Computed values

HfNiPb5 (space group P4/mmm, tetragonal) / MACE-MPA-0 (machine-learned potential) / min. optical phonon freq. at Γ (imag. as negative) -42.92 cm-1
GeSb2Se2Te2 (space group Imm2, orthorhombic) / SevenNet-l3i5 (machine-learned potential) / min. optical phonon freq. at Γ (imag. as negative) -97.86 cm-1
LiBiS3 (space group R-3c) / PBEsol (remark: doubtful: it relaxed to a cell whose proportions differ from the given one's by over 8%) / min. optical phonon freq. at Γ (imag. as negative) -109.6 cm-1
Bi2Te3, two-dimensional structure, in-plane εxx = εyy = +2% / PBEsol / min. optical phonon freq. at Γ (imag. as negative) 38.10 cm-1
CuAu-ordered GaInSb2, sheared by +1.8% between the [100] and [001] axes / MACE-MPA-0 (machine-learned potential) / min. optical phonon freq. at Γ (imag. as negative) 49.94 cm-1
CaCoO2 (space group P4/mmm, tetragonal) / MACE-MPA-0 (machine-learned potential) / min. optical phonon freq. at Γ (imag. as negative) -55.37 cm-1
high-temperature tetragonal NbO5P / PET-OMat-S (machine-learned potential) / min. optical phonon freq. at Γ (imag. as negative) -27.63 cm-1
4H-CSi, external pressure of 7.5 GPa / GFN1-xTB (tight binding) / min. optical phonon freq. at Γ (imag. as negative) 168.0 cm-1
GeSi (space group P-6m2, hexagonal), biaxially strained by -0.5% in the (10-10) plane / Tersoff (force field) / min. optical phonon freq. at Γ (imag. as negative) 124.6 cm-1
AsCdFSr (space group P4/nmm, tetragonal) / SevenNet-l3i5 (machine-learned potential) / min. optical phonon freq. at Γ (imag. as negative) 49.54 cm-1
Ag3Cu2In (space group P-6m2, hexagonal) / PW91 / min. optical phonon freq. at Γ (imag. as negative) 43.96 cm-1
AgSTeTl (space group P1, triclinic) / PET-OMat-S (machine-learned potential) / min. optical phonon freq. at Γ (imag. as negative) 23.21 cm-1